First-principles data

Task: estimate the r2SCAN+rVV10 result for Sb3 adsorbed on single-layer 1T-HfS₂ (adsorbed without reacting with the surface) (remark: this method missed its lab check).
Answer: energy of the heaped or upright form less the flat-lying form 1.23 eV

Task: estimate the rev-vdW-DF2 result for a 6-atom Bi cluster on bare MgO(100) (unreacted with the surface) (remark: the same calculation in r2SCAN+rVV10 missed its lab check; the flat form isn't level).
Answer: energy of the heaped or upright form less the flat-lying form -1.55 eV

Q: What does HSE06+D3(BJ)//r2SCAN+rVV10 give for Au4 adsorbed on single-layer 1T-PtSe₂ (adsorbed without reacting with the surface) (remark: the same calculation in r2SCAN+rVV10 missed its lab check)?
A: The energy of the heaped or upright form less the flat-lying form is -0.34 eV.

Task: estimate the RPBE result for the clean RuAl(110) surface with an adsorbed Pt_2 cluster (adsorbed without reacting with the surface) (remark: the same calculation in r2SCAN+rVV10 missed its lab check).
Answer: energy of the heaped or upright form less the flat-lying form 2.45 eV